Task: estimate the DFT (LDA) result for AgSc4AlSe8 [P-42m] (-1.2% uniaxial strain along [100]).
Answer: direction-averaged hole mass m_h (harmonic mean) 1.143 mₑ

Task: estimate the DFT-HSE06 result for Pb3SnSe2Te2 [P4mm, #99].
Answer: theoretical band gap 0.7 eV

Q: What does rVV10 give for C2I4O2Pt2 [C2/c, #15] (P = 2 GPa)?
A: The direction-averaged hole mass m_h (harmonic mean) is 1.565 mₑ.

Q: What does DD-RSH-CAM give for C8H10N2O6 [P1, #1] (P = 3 GPa)?
A: The theoretical lowest direct band-gap energy E_dir is 6.279 eV.